At the HSE06@PBE level, MgZn₂S₂Se (space group Imm2) shows a calculated band gap Eg of 3.18 eV.
According to PBE0@PBE, Bi₅Sb₃S₁₂ (space group Pm) has a calculated band gap Eg of 2.52 eV.
According to HSE06@PBE, AlGaPSb (space group Pm) (on the lattice of AlGaPAs) has a calculated band gap Eg of 0.72 eV.
At the r2SCAN meta-GGA level, InGaAl₂P₄ (space group Pm) shows a calculated band gap Eg of 1.84 eV.
At the HSE06@PBE level, ZrSiO4 (space group I41md) shows a calculated band gap Eg of 5.09 eV. In the lab, ZrSiO4 (amorphous) shows a band gap of 6.0 eV.
At the r2SCAN meta-GGA level, NaLiCu2Se2 (space group P4mm) (+3% uniaxial strain along [001]) shows a calculated band gap Eg of 0.85 eV.
At the B3LYP level, half-Heusler TiCoSb (space group F-43m) (at 6 GPa) shows a calculated band gap Eg of 2.02 eV.
According to SCAN, AuAgSn₂In₂ (space group P6̄m2) has a calculated band gap Eg of 0.00 eV.
According to DFT-LDA, InVSe₄ (space group Pmn2₁) (+0.8% biaxial strain parallel to (001)) has a calculated band gap Eg of 0.00 eV.
At the HSE06@PBE level, CsPt₂Se₃ (space group R3̄m) (at 4 GPa) shows a calculated band gap Eg of 1.59 eV.
At the r2SCAN+rVV10 level, W₂Mo₂S₅Se₃ (space group P3m1) (+2.4% biaxial strain parallel to (0001)) (remark: doubtful: so small a gap may close between the k-points) shows a calculated band gap Eg of 0.03 eV.
According to rev-vdW-DF2, Ga₂SeS (space group P6̄m2) (-3.6% biaxial strain parallel to (0001)) has a calculated band gap Eg of 1.62 eV.